First-principles data

Cd23PtSe24 (C2/m), no spin | HSE06 | calculated band gap: 1.04 eV
CsMgAs (P4/nmm) | r²SCAN | calculated band gap: 1.59 eV
CsNbTeO6 (P312) | HSE06 | calculated band gap: 3.62 eV
Mo3Sb2O12 (Pbcn) | HSE06 | calculated band gap: 4.07 eV
CuBTe2 (P-3m1) | HSE06+D3 | calculated band gap: 0.00 eV
Cd3Zn4Al4Se12 (P1) | HSE06 | calculated band gap: 2.84 eV
Ca15AgO16 (C2/m) | r²SCAN0 | calculated band gap: 2.63 eV
Sr7Ru12O36(O2)2 (C2/m) | HSE06 | calculated band gap: 1.71 eV
CuMg31Ti7NbN32 (P1) | r²SCANh | calculated band gap: 1.94 eV
spinel Li2MgTi3O8 | HSE06 | calculated band gap: 4.63 eV
CrB2O6 (P21) | HSE06 | calculated band gap: 3.83 eV
PbCu2HgTe4 (I-42m) | r²SCAN+rVV10 | calculated band gap: 0.00 eV
silver (Pmmm) | r²SCAN+rVV10 | calculated band gap: 0.00 eV [measured: Ag (phase not stated): band gap 0 eV (a metal, no gap)]
Gd16Si7O36(AsO4) (P1) | HSE06 | calculated band gap: 2.29 eV
KSrCaYTe4 (P2/m) | HSE06 | calculated band gap: 2.15 eV
Pb3SnTe4 (P4/mmm) | r²SCAN+rVV10 | calculated band gap: 0.51 eV
BaAl2C2 (P-3m1) | r²SCANh | calculated band gap: 0.41 eV
YSc2SbO7 (Cmcm) | HSE06 | calculated band gap: 5.34 eV
iron oxyfluoride (Pnma) | r²SCAN+U | calculated band gap: 2.87 eV
HgBe4Te5 (I-4) | G0W0 with spin-orbit coupling | calculated band gap: 2.66 eV
Ba8Hf3Ta4O24 (P-3m1) | r²SCAN | calculated band gap: 3.92 eV
YBi3O6 (I-42m) | HSE06 | calculated band gap: 3.44 eV
Pt6PbSn (I4/mmm) | r²SCAN | calculated band gap: 0.00 eV
ZnGa2GeAs4 (P-42c) | HSE06 | calculated band gap: 0.92 eV